First-principles data

| Formula | Symmetry | System | Method | Substitution energy [eV] |
|---|---|---|---|---|
| Co₃Si (cobalt silicide) | P6₃/mmc | molybdenum incorporated on the cobalt sublattice (Mo_Co), 1 out of 18 | HSE06 | 0.0 |